First-principles data

Task: estimate the r²SCAN+rVV10 result for an inhibitor layer of pyridine (bound by pyridine → C5H4N* + ½ H2) on clean TiN(100) surface (A = 1.78 nm², θ = 0.6 molecules nm⁻²) (remark: its electronic state is in doubt).
Answer: fraction of the surface covered by the molecules' van der Waals spheres 0.12, diameter of the widest opening 12.1 Å and mean height of the molecules' top atoms above the surface 5.5 Å

Q: What does PBE0-D3(BJ)/SMD//B3LYP-D4 give for the Si–N bond-breaking reaction between HF and Si(OH)3-NHSiH3 (silicon nitride in the cluster approximation) under aqueous conditions (microsolvated by 3 extra waters, 1 mol/L etchant, associative route) (remark: this method missed its lab check)?
A: The Gibbs energy of the reactant complex relative to the separated reactants (25 °C) is 13.9 kJ/mol, the Gibbs energy of the first transition state relative to the separated reactants (Si-F forms, 25 °C) is 49.4 kJ/mol, the Gibbs energy of the intermediate relative to the separated reactants (adduct, 25 °C) is -7.9 kJ/mol, the Gibbs energy of the second transition state relative to the separated reactants (Si-N breaks, 25 °C) is 3.5 kJ/mol and the Gibbs energy of the product complex relative to the separated reactants (25 °C) is -39.9 kJ/mol.

Q: What does HSE06 hybrid DFT give for an As atom occupying an O lattice site (As_O) in HfZrO4 (Cmmm) (occupying the 4g lattice site, which has 1 hafnium and 2 zirconium nearest neighbours at 2.10 Å on average) (remark: an unsure finite-size correction; the host's gap may be too narrow; not checked against measurements)?
A: The transition level above valence band (+5/+3) is 2.70 eV and the transition level below conduction band (+5/+3) is 2.62 eV.

Task: estimate the rev-vdW-DF2 result for the reaction C2H6* → C2H5* + H* on Hf/N-terminated HfN(100) (remark: this method missed its lab check; the program warned about an electronic state).
Answer: activation barrier from the adsorbed reactant 1.29 eV and energy of the transition state relative to the gas-phase reactant 0.99 eV

Task: estimate the HSE06+rVV10 on r²SCAN+rVV10 geometries result for Al adatom on free-standing single-layer 1H-MoS2 under 2% biaxial tensile strain, with one S vacancy in the top face and one in the bottom face as close as possible (adsorption configuration, supercell of 79 atoms excluding the adatom).
Answer: highest filled level relative to the vacuum (on the atom's side) -5.87 eV and lowest empty level relative to the vacuum (on the atom's side) -4.73 eV

Q: What does RPBE//rev-vdW-DF2 give for the reaction CH3OH* → CH3O* + H* on Rh(111) precovered with 6.0 Cl per nm² (1.01 nm² cell) (remark: not checked against measurements)?
A: The reaction energy (each species adsorbed separately) is 0.70 eV.

Task: estimate the rev-vdW-DF2 result for N2-for-Se substitution in a suspended 2H-WSe2 monolayer (remark: the same atoms are lower as another defect; not checked against measurements).
Answer: formation energy when neutral (from N2 gas and solid Se) 2.99 eV

Task: estimate the a mean-field microkinetic model on RPBE//rev-vdW-DF2 (worse than guessing on published processes) result for thermal-mode ALD of WSi2, step 1 W(CH3)6, step 2 SiHCl3, step 3 H2, on the Si-terminated tetragonal WSi2(112) growth surface (doses: 10 Pa for 2 s then 100 Pa for 10 s then 100 Pa for 10 s, with 5 s purges) (remark: this model missed its lab check; growth from the precursor alone may be false; the model has no sink for the precursor's carbon, so any that stays limits growth; saturation is unsure, as dense layers rebuild the surface; no growth of WSi2; that may be false, as this functional puts deposition too far uphill; not yet steady).
Answer: net Si growth per cycle (400 °C) 0.00 atoms/nm² and net W growth per cycle (400 °C) 0.0052 atoms/nm²

Q: What does r²SCAN+rVV10 give for the band of the In-F stretch of F bonded to In (one mode per cell) on fluorinated bixbyite In2O3(111), with 10.1 F per nm² (in-plane cell area of 1.8 nm²) (remark: not checked against measurements; one of several forms of this termination; noisy force constants)?
A: The infrared intensity (per cell, field normal to the surface) is 27 km/mol.

Q: What does rev-vdW-DF2//PBE0-D3(BJ) give for the gas-phase reaction Al(CH3CH(CH3)O)(C2H5)2 → Al(C2H5)2(CH3) + CH3CHO (remark: not checked against measurements)?
A: The reaction enthalpy at 298 K is 170.5 kJ/mol.

Q: What does HSE06 on r²SCAN geometries give for a Ga atom (bonded to 5 O; 2.95 Å from the defect) at an O vacancy holding one H (charge -1; as H on metal; the missing O was bonded to 2 Ga and 2 Zn; nearest metals Ga at 1.3 Å, Zn at 1.8 Å, Zn at 2.1 Å, Zn at 3.2 Å and Zn at 3.4 Å) in amorphous Ga-Zn-O with Ga:Zn = 1:1 (remark: such values missed their lab check; a learned potential made the glass; metals trap two of the electrons, and in HSE06 such forms are almost never as stable as charge +1)?
A: The quadrupole coupling C_Q of ⁷¹Ga is 21.8 MHz.

Task: estimate the r²SCAN+rVV10 result for a vacuum-separated ZrO2 (101) slab containing 8 cation planes and constructed from the non-centrosymmetric orthorhombic structure (space group Pca2_1) (polar axis along c, under -3% biaxial strain, clean surfaces labeled by the as-cut polarization) (remark: not checked against measurements).
Answer: energy of the equally strained crystal that it was cut from relative to the bulk monoclinic (P21/c) phase without strain 111.8 meV per cation

Task: estimate the scalar-relativistic PBE0 result for an isolated pair of neutral Ru and Te atoms (lowest electronic state found, relative to the separate atoms) (remark: not checked against measurements).
Answer: interaction energy (0.8 Å apart) 637.5 eV, interaction energy (0.9 Å apart) 402.1 eV, interaction energy (1 Å apart) 260.3 eV, interaction energy (1.1 Å apart) 170.1 eV, interaction energy (1.2 Å apart) 110.6 eV and interaction energy (1.3 Å apart) 71.71 eV

Task: estimate the transition-state theory on rev-vdW-DF2//r²SCAN+rVV10 result for the reaction Ru(EtCp)2 → C14H17Ru* + H* (by C-H scission; Ru(EtCp)2 = bis(ethylcyclopentadienyl)ruthenium) at a full inhibitor layer of butanal (bound by butanal → C4H7O* + ½ H2; 5.9 per nm²), less one molecule per cell, on bare (110) face of molybdenum (1.54 nm² periodic slab, gas held at 10 Pa) (remark: not checked against measurements; with estimated vibrations).
Answer: Arrhenius activation energy of the reaction from the adsorbed state (250 °C) 1.71 eV, log10 of the rate constant of the reaction from the adsorbed state in s⁻¹ (250 °C) -3.6, log10 of the reverse rate constant in s⁻¹ (250 °C) 6.0 and log10 of the reaction probability per collision (250 °C) -17.1

Q: What does r²SCAN ΔSCF on r²SCAN+rVV10 geometries give for an O atom (in a molecule with no bond to the surface; bonded to C) of intact adsorbed CF3COOH on am-SiO2 with a surface concentration of 4.1 Si-CH3 moieties per nm² (surface concentration Γ = 0.69 nm⁻²) (remark: its lab check passed, but had no case like this; one small patch, and a learned potential made the glass)?
A: The core-level O 1s binding energy (from the vacuum level of the adsorbate-free surface, calibrated to one measured line) is 537.76 eV, the core-level O 1s binding-energy shift (relative to the substrate's own line) is 0.42 eV, the initial-state part of the O 1s shift (relative to the substrate's own line) is 0.15 eV and the final-state (screening) part of the O 1s shift (relative to the substrate's own line) is 0.27 eV.

Q: What does RPBE//r²SCAN+rVV10 give for the etch step Cl2(g) → Cl (on 1 O and 1 Ti) + Cl (on 1 Ti) (Cl2 breaking its Cl-Cl bond) on clean TiO2-terminated (001) surface of tetragonal SrTiO3 (surface area of 1.21 nm² per cell) (remark: not checked against measurements; a lower path may exist)?
A: The activation barrier (from the adsorbed state) is 0.54 eV, the transition-state energy (relative to the separated reactants) is 0.42 eV and the reverse barrier is 0.75 eV.